Compound	System	Functional	Remark	²H C_Q [MHz]	EFG tensor asymmetry
amorphous InGaZnO₄ quenched at 3 K/ps	H atom (neighbours In at 1.79 Å (which has 5 O), Ga at 2.14 Å (5 O); nearest O at 2.45 and 2.47 Å) at interstitial H (charge -1; as H on metal; nearest metals In at 1.8 Å, Ga at 2.1 Å, Ga at 2.6 Å, Ga at 2.8 Å and Ga at 2.8 Å)	DFT (r2SCAN)	such values missed their lab check, which had only other elements; a learned potential made the glass; usually not the lowest form at this charge; includes a lasting rearrangement of the glass	0.058	0.05